Simulation summary

We ran DFT-PBE on Li2BaS2 (I4/mmm) (ISPIN = 1) and found that its density is 3.50 g/cm³ and its atomisation energy per atom is 3.88 eV per atom.
We ran r2SCAN+U on SrNdCrO4 (I4mm) and found that its density is 6.35 g/cm³ and its E_hull (compound itself excluded from the hull) is -16 meV per atom.
We ran r2SCAN+rVV10 on RbK3Pt2C4 (P2_1/m) and found that its density is 4.47 g/cm³, its E_hull (compound itself excluded from the hull) is 1 meV per atom and its atomisation energy per atom is 4.80 eV per atom.
We ran DFT-PBE on P (I-43d) and found that its density is 3.03 g/cm³, its E_hull (compound itself excluded from the hull) is 484 meV per atom, its atomisation energy per atom is 3.03 eV per atom and its total DOS at the Fermi energy is 0.60 per eV per atom. When P (phase not stated) is measured, the density is 1.82 g/cm³ (300 K) and the cohesive energy is 79.2 kcal/mol (298 K).